- Li2FeNiO4 (I-4m2, #119): PW91 near-Fermi-level density of states (DOS, window half-width ≈ 0.2 eV) 0.561 states/eV per atom, spin polarisation in the vicinity of the Fermi level -45.47 %, largest single-site spin moment (m_max) 2.886 μB
- tantalum iridium tetratelluride (TaIrTe4), point defect Nb_Ta in a sheet, 16.7% Nb: HSE (remark: doubtful: the k-mesh, or the interpolation on it, may be too coarse) computed occupied-unoccupied gap 0.186 eV
- WCrPN (P3m1, #156): r²SCAN (remark: doubtful) near-Fermi-level density of states (DOS, window half-width ≈ 0.4 eV) 0.628 states/eV per atom
- cubic perovskite strontium titanium trioxide, point defect V_Ti[0], 40-atom cell: PBE+U (remark: doubtful: the moment doesn't fit the electron count, so bands are partly filled on this k-mesh) net spin magnetization integrated over the cell 3.332 μB, largest single-site spin moment (m_max) 0.360 μB
- Ti2AlAs (Imm2, #44): MACE-MPA-0 (machine-learned potential) atomic volume 16.5 Å³/atom
- LiSbTe2 (P-3m1, #164): r²SCAN (remark: doubtful: it includes the strain energy of another functional's geometry) formation enthalpy -0.50 eV/atom
- palladium diphosphide (PdP2) (C2/c, #15), (001) surface plane, 12.4 Å film: WC vacuum work function 5.03 eV
- ordered PtGe0.5Si0.5(010) surface (P2_1/m, #11), 7.3 Å film: r²SCAN vacuum work function 4.80 eV
- NaAgCo2O4 (C2/m), (010) surface, 5.7 Å film: HSE (remark: doubtful: the step to a band edge, which was taken from another method's bands, may not hold here) computed bandgap 2.54 eV
- FeAl2O4 (I41/amd), Au substituting for Fe, 1 in 4: GGA-PBEsol net spin magnetization integrated over the cell 4.016 μB, largest single-site spin moment (m_max) 3.680 μB
- B2 HfCo (Pm-3m, #221): PW91 near-Fermi-level density of states (DOS, window half-width ≈ 0.2 eV) 0.889 states/eV per atom, Fermi-surface average of vF 3.715 10⁵ m/s, largest single-site spin moment (m_max) 0.870 μB
- K4ZnP2 (R-3m, #166): r²SCAN computed bandgap 1.27 eV
- Ru2GeSi (P21), (100) surface, 9.5 Å film: GGA-PBEsol surface energy per unit area 2.05 J/m^2
- LiAg(10-10) surface (P6_3/mmc, #194), 7.6 Å film: PW91 near-Fermi-level density of states (DOS, window half-width ≈ 0.2 eV) 0.296 states/eV per atom
- ordered Mg0.6Zn0.4O (R-3m, #166): GGA-PBEsol GH 94.67 GPa, Young's modulus (Voigt–Reuss–Hill average) 239.2 GPa, elastic modulus C11 311.6 GPa, elastic modulus C12 100.4 GPa
- WC-type niobium(III) nitride (P-6m2, #187), point defect W_Nb, 1 in 18: r²SCAN substitution energy E_sub 1.63 eV
- Pt3SSe5 (P3m1, #156): LDA near-Fermi-level density of states (DOS, window half-width ≈ 0.4 eV) 0.251 states/eV per atom
- fluorite-type cobalt disilicide, point defect V_Si[0], 24-atom cell, Si-rich: MACE-MPA-0 (machine-learned potential) defect formation enthalpy ΔHf 2.23 eV
- PbNbO3 (Pm-3m, #221): MS2 near-Fermi-level density of states (DOS, window half-width ≈ 0.4 eV) 0.379 states/eV per atom
- fcc aluminium(001) surface, 4.0 Å film: GGA-PBEsol (remark: doubtful: it includes the strain energy of another functional's geometry) surface energy per unit area 1.14 J/m^2; vs experiment: Al (Fm-3m): mean surface energy = 1.14 J/m² (at 23-32% of melting temperature, possibly oxidized surface, void annealing)
- ordered InBr0.5I0.5 (Amm2, #38), 2D form, 1 layer: HSE06@PBE computed smallest direct gap 2.518 eV
- ordered In0.25Ga0.75P(010) surface (Cm, #8), 7.8 Å film: PBE+D3(BJ) electron affinity 4.06 eV
- indium(I) tetrafluoroborate (InBF4) (Pnma, #62), point defect V_F[0] (site 2 of 3), 24-atom cell, from the pure elements: WC defect formation enthalpy ΔHf 6.10 eV
- BiSbSeTe2 (Pm, #6): PBE+D3(BJ) cell parameter a 7.336 Å, lattice parameter b 4.252 Å, unit-cell parameter c 10.17 Å, conventional-cell β 103.1 deg